DFT results

## gaseous tBuBr⁺, doublet, in loosely held pieces, cation of: tert-butyl bromide
ωB97X-D3(BJ) results
vibrational zero-point energy: 3.212 eV

## gaseous MoF⁺, quintet, cation of: molybdenum monofluoride
ωB97X-D3(BJ) results
vibrational zero-point energy: 0.046 eV
harmonic frequency ω_e: 744 1/cm

## gaseous SiF3(SMe)⁻, doublet, in loosely held pieces, anion of: trifluoro(methanethiolato)silane
ωB97X-D3(BJ) results
vibrational zero-point energy: 1.137 eV

## gaseous Ru(CO)3(OH2)⁻, doublet, in loosely held pieces, anion of: aquatricarbonylruthenium
ωB97X-D3(BJ) results
vibrational zero-point energy: 1.290 eV

## gaseous CdCl2, name: cadmium dichloride
ωB97X-D3(BJ) results
vibrational zero-point energy: 0.059 eV

## gaseous AsH2(SMe)⁺, doublet, cation of: (methanethiolato)arsine
ωB97X-D3(BJ) results
vibrational zero-point energy: 1.486 eV
lowest harmonic vibrational frequency: 82 1/cm
highest harmonic vibrational frequency: 3196 1/cm

## gaseous NbCl5(OH2)⁺, doublet, cation of: aquapentachloroniobium
ωB97X-D3(BJ) results
vibrational zero-point energy: 0.869 eV

## gaseous IrCp(CNMe)⁺, doublet, cation of: (cyclopentadienyl)(methyl isocyanide)iridium
ωB97X-D3(BJ) results
vibrational zero-point energy: 3.623 eV